We ran GGA-PBEsol on RuCoSi2Sb2 (R3m) (+1% biaxial strain in the (0001) plane, other dimensions held) and found that its ⟨dNN⟩ is 2.539 angstrom, its minimum first-shell distance around Co is 2.507 angstrom and its longest Co–X distance (X = first-shell neighbor) is 2.568 angstrom. We ran r²SCAN on MgVPBr (P4/mmm, no. 123) and found that its largest on-site spin moment is 2.611 μ_B. When CaMg2Bi2 (P-3m1) (-0.5% biaxial strain in the (0001) plane) is calculated with HSE06@PBE, the calculated E_gap is 1.2 eV. We ran PET-OMat-S (machine-learned potential) on Hf2SiN4 (Imma, no. 74) and found that its ΔEf is -1.2 eV/atom. When VNb2CN2 (P3m1) is calculated with GGA-PBEsol, the ΔEf is -1.0 eV/atom. When monoclinic lithium sulphate (-1.5% uniaxial strain along [010]) is calculated with r²SCAN+D3(BJ) (remark: doubtful), the harmonic mean of the directional hole effective masses is 6.215 m_0. We ran MS2 on intermetallic CeMg (Pm-3m, no. 221) (remark: without LO-TO splitting) and found that its highest Γ-point phonon frequency is 229 cm⁻¹. When ScIn2AlO6 (scandium indium aluminum oxide) (R3, no. 146) (R3 order with 100% unlike pairs) is calculated with LAK (remark: doubtful: it includes the strain energy of another functional's geometry), the energy per atom referenced to the R3-ordered phase with 42% unlike pairs is -4.400 meV atom⁻¹. We ran GGA-PBEsol on ordered Hf0.4Zr0.6O2 (I4/mmm, no. 139) (+2% biaxial strain in the (001) plane, other dimensions held) and found that its calculated E_gap is 3.1 eV. We ran SevenNet-0+D3(BJ) (machine-learned potential) on wurtzite magnesium telluride (-3.6% biaxial strain in the (0001) plane) and found that its E_strain is 17.30 meV atom⁻¹ and its mean in-plane normal stress in the tension-positive convention is -2.564 GPa. When Hg4SSeTe2 (Cm, no. 8) is calculated with Stillinger-Weber (force field), the Voigt–Reuss–Hill shear modulus is 16.15 GPa, the Young's modulus E in the Hill approximation is 43.61 GPa, the Poisson's ratio (Hill) is 0.350, the aggregate compressional wave velocity VP is 2.940 km/s, the transverse sound velocity vt of the polycrystalline aggregate is 1.411 km/s and the Debye temperature derived from elastic moduli is 152.2 K. When ScIn2GaO6 (scandium indium gallium oxide) (R3, no. 146) (-3.6% biaxial strain in the (0001) plane) is calculated with GGA-PBE, the E_strain is 33.86 meV atom⁻¹ and the mean in-plane normal stress in the tension-positive convention is -12.82 GPa. When YInN2 (R-3m) is calculated with HSE, the calculated E_gap is 2.8 eV. We ran LDA on BaPbO2 (Pma2) and found that its calculated E_gap is 1.7 eV. We ran r²SCAN on HfZr3CN3 (R3m, no. 160) (+1.5% uniaxial strain along [1-100]) and found that its lattice parameter a is 3.287 angstrom, its lattice parameter c is 31.80 angstrom, its crystal density is 8.551 g/cm³, its ⟨dNN⟩ is 2.277 angstrom, its minimum first-shell distance around C is 2.293 angstrom and its longest C–X distance (X = first-shell neighbor) is 2.317 angstrom. We ran r²SCAN+rVV10 on CrBr2 (C2/m) (at 6 GPa) (remark: not the ground state) and found that its net spin moment is 1.3 μB per atom.